{"formula": "Ta5VC6 (tantalum vanadium carbide)", "sg": "P-3m1", "xc": "DFT (PBEsol)", "D(E) averaged from about 0.4 eV below to about 0.4 eV above EF [states/eV per atom]": 0.353, "shear modulus (VRH average) [GPa]": 228.5, "VRH Young's modulus [GPa]": 559.2, "single-crystal elastic constant C11 [GPa]": 627.7, "single-crystal elastic constant C12 [GPa]": 174.0, "single-crystal elastic constant C13 [GPa]": 213.1}
{"formula": "L12 Pd3Sn", "sg": "Pm-3m", "case": "+3.6% biaxial strain in the (001) plane", "xc": "DFT (PBEsol)", "strain energy per atom [meV/atom]": 22.75, "mean in-plane normal stress in the tension-positive convention [GPa]": 6.357}